DFT results

At the RPBE level, In1 O3 Ti1 [R3c, no. 161] (remark: doubtful: it includes the strain energy of another functional's geometry) shows an In2O3–Ti2O3 mixing energy (R-3c endmembers as reference) of 84.66 meV per atom.